formula  space group  system  functional  remark  result
Cu (111), bare  -  bis(cyclopentadienyl)cobalt adsorbed on a full inhibitor layer of acetic acid (bound by AcOH → C2H3O2* + ½ H2; 6.7 per nm²), in-plane cell area 1.48 nm²  optB88-vdW//r2SCAN+rVV10  not checked against measurements  molecular adsorption energy, E(surface + molecule) − E(surface) − E(molecule) -0.62 eV
antipolar orthorhombic (Pbca) ZrO2 with Lu on 12.5% of the cation sites and compensating vacancies on 3.12% of the O sites  -  stress-free, one quasi-random Zr28Lu4O62 cell  r2SCAN+rVV10  not checked against measurements  shortest edge length of the pseudo-cubic unit cell 5.079 Å; bpc (apc ≤ bpc ≤ cpc) 5.123 Å; longest pseudocubic lattice constant 5.250 Å
a-InGaZnO4 model prepared by cooling at 270 K/ps  -  Zn atom (with a share of the trapped electrons; neighbours O at 1.84 and 1.98 Å; nearest metal Ga at 2.45 Å; 1.33 Å from the defect) at an O vacancy (charge 0; the missing O was bonded to 1 In, 1 Ga and 1 Zn; nearest metals Zn at 1.3 Å, Ga at 2.0 Å, In at 2.4 Å, Ga at 3.2 Å and Ga at 3.5 Å)  DFT (r2SCAN)  such values missed their lab check; a learned potential made the glass  zinc-67 quadrupolar coupling C_Q 46.6 MHz; asymmetry ηQ of the quadrupole coupling tensor 0.62
planar-constrained hexagonal h-AlN with 33.3% of the cations replaced by In  -  epitaxial constraint: wurtzite-phase (0001), biaxial strain +1%, single quasirandom configuration, Al32In16N48  DFT (PBEsol)  not checked against measurements  lattice parameter a 3.279 Å; lattice constant c 4.818 Å
polar orthorhombic (Pca21) HfO2 with Ga on 18.8% of the cation sites and compensating vacancies on 4.69% of the O sites  -  zero stress, one Hf26Ga6O61 SQS supercell, coherent switching, oxygen moving across the cation planes, Pbcm pathway  r2SCAN+rVV10  not checked against measurements  polarization reversal barrier 169.2 meV per formula unit; energy difference between the reversed and initial states at fixed dopant positions 6.7 meV per formula unit; c-axis spontaneous polarization, half the polarization change on switching 83.2 μC/cm2
gas-phase Rh(CH2CHCH2)3···Al(C2H5)3 adduct formed prior to ligand exchange to Rh(CH2CHCH2)2(C2H5) and Al(CH2CHCH2)(C2H5)2  -  singlet spin state  ωB97M-V//ωB97X-D3(BJ)  not checked against measurements  H − H(separated reactants) at 298 K -36.7 kJ mol⁻¹
ordered Hf0.5Zr0.5O2  Cmmm, #65  point defect C_{i}  hybrid DFT (HSE06)  a lower state may be missing; the host's gap may be too narrow; this method missed its lab check  (4+/2-) level relative to the valence band maximum 3.36 eV; (4+/2-) level's depth below the conduction band minimum 1.95 eV
ligand-exchange pathway from GeH4 + AlCl3 to GeH3Cl + AlHCl2 in the gas phase  -  -  ωB97X-D3(BJ)  -  activation entropy at 298 K and 1 bar relative to the separated reactants on the singlet surface -127.3 J/(mol K); ZPE contribution to ΔH‡ relative to the separated reactants on the singlet surface 5.3 kJ mol⁻¹